Calculations on GaAlS3 in P3c1 with r²SCAN+rVV10 yield an E_exf of 20.0 meV/Å^2.
Calculations on ThTe2 in P-3m1 with r²SCAN+D4 yield an E_exf of 12.2 meV/Å^2.
With r²SCAN+rVV10, we obtain for GeSi4As in R-3m an E_exf of 43.2 meV/Å^2 and an E_exf (no vdW term) of 22.1 meV/Å^2.
With r²SCAN+rVV10, we obtain for TaMoTe3I in Pmna an E_exf of 22.3 meV/Å^2, an IP of the freestanding monolayer of 4.67 eV, a total magnetic moment per area of an isolated single layer of 0 μB per nm², a calculated monolayer Eg,dir − Eg of 0.09 eV and a calculated band gap increase from bulk to freestanding monolayer of 0.36 eV.
With r²SCAN+rVV10, we obtain for SnTe in Pnma an E_exf of 28.3 meV/Å^2.
With r²SCAN+D4, we obtain for Hf3Te2 in I4/mmm an E_exf of 20.4 meV/Å^2.
Calculations on HfTe in P4/nmm with r²SCAN+D4 yield an E_exf of 23.7 meV/Å^2 and an E_exf (no vdW term) of 10.7 meV/Å^2.
Calculations on TaNi5Te2 in I4/mmm with r²SCAN+rVV10 yield an E_exf of 34.8 meV/Å^2 and an E_exf (no vdW term) of 10.7 meV/Å^2.